First-principles data

Mo(110) (clean), gain peak (mostly the symmetric C-H stretch of CH3 bonded to N) in the infrared difference spectrum (after less before, reacting groups only, field normal to the surface, 20 cm-1 line width) of the step NMe2* → NMe* + CH3* (earlier: NMe2 is adsorbed alone), A_cell = 1.1 nm² | r²SCAN+rVV10 (remark: not checked against measurements; the product may have lower forms) | infrared intensity gained (per cell, as that of one line of the same height) 4.9 km/mol
hexagonal La2O3(0001) hydroxylated to 10.0 OH groups per nm², gain peak (mostly the antisymmetric C-H stretch of CH3 bonded to Si) in the infrared difference spectrum (after less before, reacting groups only, field normal to the surface, 20 cm-1 line width) of the step O-H* + SiMe3(NMe2) → O-SiMe3* + HNMe2, A_cell = 1.2 nm² | r²SCAN+rVV10 (remark: not checked against measurements; one of several forms of this termination; the product may have lower forms) | infrared intensity gained (per cell, as that of one line of the same height) 28 km/mol
Si0.5Ge0.5(100)-(2×1) at 1 ML H coverage (one H on each dimer atom), gain peak (mostly the Ge-H stretch of GeH bonded to two Ge and Si) in the infrared difference spectrum (after less before, reacting groups only, field normal to the surface, 20 cm-1 line width) of the step Si-H* + Hf(NMe2)4 → Si-Hf(NMe2)3* + HNMe2, A_cell = 1.2 nm² | r²SCAN+rVV10 (remark: not checked against measurements; one random arrangement of the alloy; the product may have lower forms) | infrared intensity gained (per cell, as that of one line of the same height) 22 km/mol
β-phase Si3N4 (0001) surface with areal densities of 6.0 NH2/nm² and 6.0 NH/nm², gain peak (mostly the N-H stretch of NH bonded to two Si) in the infrared difference spectrum (after less before, reacting groups only, field normal to the surface, 20 cm-1 line width) of the step N-H* + HfCl4 → N-HfCl3* + HCl, A_cell = 1.5 nm² | r²SCAN+rVV10 (remark: not checked against measurements; the product may have lower forms) | infrared intensity gained (per cell, as that of one line of the same height) 2.4 km/mol
aminated monoclinic HfO2(001), with 3.8 bridging NH2 and 3.8 bridging OH per nm², gain peak (mostly the O-H stretch of hydrogen-bonded OH bonded to two Hf and Mo) in the infrared difference spectrum (after less before, reacting groups only, field normal to the surface, 20 cm-1 line width) of the step N-H* + MoO2Cl2 → N-MoO2Cl* + HCl, 1.1 nm² cell | r²SCAN+rVV10 (remark: not checked against measurements; the product may have lower forms) | infrared intensity gained (per cell, as that of one line of the same height) 3.2 km/mol
clean Si(111)-2 × 2 bearing adatoms, gain peak (mostly the symmetric P-H stretch of PH2 bonded to Si) in the infrared difference spectrum (after less before, reacting groups only, field normal to the surface, 20 cm-1 line width) of the step PH3(g) → PH2* + H* (at an adatom and the nearest rest atom (bare Si and bare Si)), A_cell = 1.5 nm² | r²SCAN+rVV10 (remark: not checked against measurements; the product may have lower forms) | infrared intensity gained (per cell, as that of one line of the same height) 3.9 km/mol
amorphous SiO2 with 4.1 OH per nm², gain peak (mostly the Si-O stretch of O bonded to Hf and Si; the lower in wavenumber of 2 such) in the infrared difference spectrum (after less before, reacting groups only, field normal to the surface, 20 cm-1 line width) of the step (O)2HfCl2* + H2O → (O)2HfCl(OH)* + HCl (earlier: HfCl4 binds at O-H and loses Cl as HCl, then the grafted group loses Cl as HCl to another O-H), 1.5 nm² cell | r²SCAN+rVV10 (remark: not checked against measurements; one small patch, and a learned potential made the glass; the product may have lower forms) | infrared intensity gained (per cell, as that of one line of the same height) 9.8 km/mol
Ir(111) covered by a quarter monolayer of fcc-hollow O in a (2×2) structure, gain peak (mostly the symmetric C-H stretch of CH3 bonded to Pt) in the infrared difference spectrum (after less before, reacting groups only, field normal to the surface, 20 cm-1 line width) of the step Pt(MeCp)Me3 → C9H15Pt* + H* (Pt(MeCp)Me3 dissociates at a C-H bond of the ring's methyl), A_cell = 1.0 nm² | r²SCAN+rVV10 (remark: not checked against measurements; the product may have lower forms) | infrared intensity gained (per cell, as that of one line of the same height) 26 km/mol
Ru(0001) with a (2×2) O adlayer at quarter-monolayer coverage in hcp hollows, gain peak (mostly the C-H stretch of CH3 bonded to N; the higher in wavenumber of 2 such) in the infrared difference spectrum (after less before, reacting groups only, field normal to the surface, 20 cm-1 line width) of the step SiMe3(NMe2) → SiMe3* + NMe2*, A_cell = 1.0 nm² | r²SCAN+rVV10 (remark: not checked against measurements; the product may have lower forms) | infrared intensity gained (per cell, as that of one line of the same height) 17 km/mol